CdAs2 [I4122], Au dopant on a Cd site, 1 in every 8 substituted | PBEsol | substitutional energy 0.87 eV
BiSb3Se4Te2 [P1], P dopant on a Sb site (site 2 of 3), 1 in every 9 substituted | SevenNet-0+D3(BJ) (machine-learned potential) | substitutional energy 0.99 eV
ZnGeO3 [Pnma], Ti dopant on a Ge site, 1 in every 8 substituted | r2SCAN+D3(BJ)-ATM | substitutional energy -4.59 eV
NbMoS2Se2 [P3m1], I dopant on a Se site (next to 3 Nb), 1 in every 8 substituted | r2SCAN+D3(BJ) | substitutional energy 0.07 eV
Pt3In2 [P63/mmc], Bi dopant on a Pt site, 1 in every 24 substituted | optPBE-vdW (remark: doubtful: it includes the strain energy of another functional's geometry) | substitutional energy 1.79 eV
Ta3Mo8 [C2/m], Nb dopant on a Ta site (site 2 of 2), 1 in every 9 substituted | PBEsol | substitutional energy 0.16 eV
GdAlO3 perovskite, Zn dopant on an Al site, 1 in every 8 substituted | PET-OMat-S+D3(BJ) (machine-learned potential) | substitutional energy 5.31 eV
SnSi5C6 [R3], P dopant on a C site (site 2 of 4), 1 in every 24 substituted | LDA (remark: doubtful: it includes the strain energy of another functional's geometry) | substitutional energy 2.05 eV